First-principles data

[DFT-PBE] TaInPBr, 2D form (remark: doubtful): WF = 3.74 eV
[DFT-PBEsol] ZrSnSe₄, 2D form, biaxial strain ε_∥ = +1.5%: WF = 6.10 eV
[DFT (LDA)] HfTiSe4, sheet, +4% uniaxial strain along a shortest lattice vector: WF = 5.57 eV
[WC] Hf2Te2P, sheet, on the lattice of Ti2Te2P: WF = 4.77 eV
[PW91] LaI₂, 2D form, biaxial strain ε_∥ = +1.6%: WF = 3.99 eV
[DFT-r2SCAN] PtTe, 2D form: WF = 4.74 eV
[DFT-PBEsol] TiS2, sheet (remark: doubtful): WF = 5.77 eV
[MS2] TaWTe4, sheet: WF = 5.05 eV
[DFT-PBE] MoTiSe₃Te, 2D form, cell parameters taken from ZrTiSe₃Te (remark: doubtful): WF = 4.92 eV
[rVV10] PbSnSe2Te, sheet (remark: doubtful): WF = 5.91 eV
[DFT-PBE] Mo₂ReS₅Se, 2D form, biaxial strain ε_∥ = +1.6% (remark: doubtful): WF = 4.07 eV
[DFT-PBE] MoTaS₄, 2D form: WF = 5.94 eV